Ag2CuTaTe4 (space group P-42m) by HSE06 hybrid DFT -> computed band gap 1.87 eV
Rb4Ga4Ge19 (space group P-43n) by HSE06 hybrid DFT -> computed band gap 1.14 eV
SmHgW2O8 (space group P-1) by HSE06 hybrid DFT (remark: 4f levels left out) -> computed band gap 3.94 eV
CdBe3Te4 (space group I-42m) by HSE06 hybrid DFT -> computed band gap 2.73 eV
Ag3Sn5P6 (space group I-43m) by HSEsol -> computed band gap 0.90 eV
Na2B4O7 (space group I4_1cd) by HSE06 hybrid DFT -> computed band gap 7.58 eV
YMnCo4 (space group F-43m) by r2SCAN meta-GGA -> computed band gap 0.00 eV
KTP-type TlTiO(AsO4) by HSE06 hybrid DFT -> computed band gap 4.15 eV
Zn2Ga10SiAs2Te13 (space group P1) by r2SCAN+rVV10 -> computed band gap 0.94 eV
YNiSb (space group F-43m) by HSE06 hybrid DFT -> computed band gap 0.44 eV
MgPtO3 (space group R3c) by HSE06 hybrid DFT -> computed band gap 2.82 eV
ordered Hg0.5Zn0.5Se (space group Pna2_1) by r2SCAN meta-GGA -> computed band gap 0.51 eV
Cu4Si5S8 (space group I-4m2) by HSE06 hybrid DFT -> computed band gap 2.25 eV
CuBTe2 (space group I-42d) by HSE06+D3 -> computed band gap 1.76 eV
YBi2O3Cl3 (space group P4/nmm) by HSE06 hybrid DFT -> computed band gap 3.74 eV
Pt3WO6 (space group R-3) by HSE06 hybrid DFT -> computed band gap 0.69 eV
RuB (space group P6_3/mmc) by r2SCAN meta-GGA -> computed band gap 0.00 eV
MoO(OH) (space group P2_1/m) by r2SCAN+U -> computed band gap 3.46 eV
BaSi(PO4)2 (space group C2/m) by HSE06 hybrid DFT -> computed band gap 7.40 eV
AgGaGe2P4 (space group I-42m) by HSE06 hybrid DFT -> computed band gap 0.52 eV
ordered InAs0.25P0.75 (space group I-42m) by r2SCAN+rVV10 -> computed band gap 0.82 eV
Hg2Si3S8 (space group P-4) by HSE06 hybrid DFT -> computed band gap 3.07 eV
Na2YScS4 (space group R-3m) by r2SCAN meta-GGA -> computed band gap 2.33 eV
MgAl3SiP5 (space group C222_1) by r2SCAN+rVV10 -> computed band gap 1.76 eV
MgAlAsSe (space group Pmm2) by HSE06 hybrid DFT -> computed band gap 2.40 eV
PtIr2TeSe5 (space group Pnma) by HSE06 hybrid DFT -> computed band gap 0.48 eV
Ag2MgSnSe4 (space group Pc) by HSE06 hybrid DFT -> computed band gap 1.42 eV
Zn7O6S (space group C2) by an optimally tuned hybrid with spin-orbit coupling -> computed band gap 2.91 eV
BiInS2 (space group Pnma), no spin by r2SCAN+rVV10 -> computed band gap 0.00 eV
Ca2SnO4 (space group Pbca) by HSE06 hybrid DFT -> computed band gap 4.76 eV; vs lab value: Ca2SnO4 (Pbam): band gap 5.05 eV
Ca3Sb2 (space group P312) by HSE06 hybrid DFT -> computed band gap 0.36 eV
LaSbSiO6 (space group P-6c2) by HSEsol -> computed band gap 5.84 eV